Calculations on dicesium tin hexaiodide double perovskite with PBEsol yield a formation energy from the elements of -1.15 eV atom⁻¹.
With PBEsol, we obtain for GeHf2N4 (Pm) (remark: doubtful) a formation energy from the elements of -0.98 eV atom⁻¹.
With PBEsol, we obtain for Al3Ru2 (I4/mmm, No. 139) (remark: doubtful: it includes the strain energy of another functional's geometry) a formation energy from the elements of -0.66 eV atom⁻¹.
Calculations on the neutral point defect V_N in YBe2N2Br (P-6m2, No. 187) (supercell of 24 atoms) with PBEsol (remark: doubtful) yield a D(E) averaged from about 0.4 eV below to about 0.4 eV above EF of 0.268 states/eV per atom.
With PBEsol, we obtain for the point defect Pb_Ag in L12 AgAu3 (Pm-3m, No. 221) (1 of 8 replaced) a D(E) averaged from about 0.4 eV below to about 0.4 eV above EF of 0.317 states/eV per atom.
With PBE, we obtain for the point defect La_Mg in ZnMgO2 (P3m1, No. 156) (-1% biaxial strain in the (0001) plane, 1/9 doping) an a-axis lattice constant of 3.267 Å, a cell parameter along the c axis of 5.400 Å, an average bond length at the dopant site (4 nearest neighbors) of 2.264 Å and a relative change in volume per atom of 2.674 %.
Calculations on Nb substituting for W in WMoS2Te2 (P3m1) (1 in 4) with rev-vdW-DF2 yield an a-axis lattice constant of 3.373 Å, a cell parameter along the c axis of 13.16 Å, an average bond length at the dopant site (6 nearest neighbors) of 2.613 Å and a relative change in volume per atom of 0.619 %.
Calculations on the point defect In_Pt (next to 6 Se) in Pt3S2Se4 (P-3m1, No. 164) (1 of 12 replaced) with r2SCAN+D3(BJ)-ATM (remark: doubtful: it includes the strain energy of another functional's geometry) yield a ΔE_sub of -0.09 eV.
With LDA, we obtain for hexagonal dipalladium silicide a D(E) averaged from about 0.4 eV below to about 0.4 eV above EF of 0.214 states/eV per atom.
With PBE, we obtain for the point defect Ag_In in In2RuLi (Fm-3m, No. 225) (1 of 16 replaced) a D(E) averaged from about 0.4 eV below to about 0.4 eV above EF of 0.508 states/eV per atom.
With PBEsol, we obtain for the (110) surface of CsCl-type CsH (Pm-3m) (8.2 Å film) an ionization potential of 2.84 eV.
Calculations on Al3In3As5P (Cm, No. 8) with PBEsol yield a directionally averaged hole effective mass (harmonic mean) of 0.159 m0 and a mixing energy relative to InAlAs2 and InAlP2 in the Cm structure of 2.576 meV per atom.
With PBE+D3(BJ), we obtain for the point defect Br_S (next to 3 V) in VWS4 (P-6m2, No. 187) (1 of 16 replaced) a D(E) averaged from about 0.4 eV below to about 0.4 eV above EF of 0.314 states/eV per atom.
Calculations on a (100)-oriented surface of zirconium(IV) silicate (ZrSiO4) (I4_1/amd, No. 141) (slab thickness = 9.9 Å) with PBE yield an electron affinity (EA) of 3.22 eV.
Calculations on Al5In3P2As2Sb4 (Cm) with PBEsol yield a directionally averaged hole effective mass (harmonic mean) of 0.183 m0 and a mixing energy relative to In4PAsSb2 and Al4PAsSb2 in the Pm structure of 19.39 meV per atom.
Calculations on the point defect N_O (5-fold site) in FeCuBaYO5 (P4mm, No. 99) (5% N-doped) with PBEsol (remark: doubtful) yield a D(E) averaged from about 0.4 eV below to about 0.4 eV above EF of 0.279 states/eV per atom and a spin polarisation near the Fermi level of -16.85 %.